Computed values

Q: What does DFT-r2SCAN give for Zn3Ga2Cr12S24 (I-4m2) (absolute temperature 600 K)?
A: The lattice thermal conductivity (kL) is 7.5 W/mK, the lattice contribution to thermal conductivity in the isotopically pure limit is 7.6 W/mK, the lattice thermal conductivity κL for 100 nm grains is 3.9 W/mK, the lattice component of thermal diffusivity is 3.4 mm²/s, the CV/V is 2.20 MJ/(m³ K) and the anharmonic phonon line width in % of frequency (heat-capacity-weighted average) is 1.3.

Q: What does r²SCAN+U give for NiCo2F6 (P42/mnm) (absolute temperature 300 K)?
A: The lattice thermal conductivity (kL) is 11 W/mK, the lattice contribution to thermal conductivity in the isotopically pure limit is 11 W/mK, the lattice thermal conductivity κL for 100 nm grains is 8.0 W/mK, the lattice component of thermal diffusivity is 3.5 mm²/s, the CV/V is 3.06 MJ/(m³ K) and the anharmonic phonon line width in % of frequency (heat-capacity-weighted average) is 2.0.

Q: What does DFT-r2SCAN give for PtSiSb (P21/c) (absolute temperature 300 K)?
A: The κph ∥ a is 19 W/mK, the phonon thermal conductivity along b is 25 W/mK and the κ_lat (c axis) is 22 W/mK.

Q: What does r²SCAN+rVV10 give for RuBi4I2 (I4/m) (absolute temperature 600 K)?
A: The κ_lat (c axis) is 0.84 W/mK.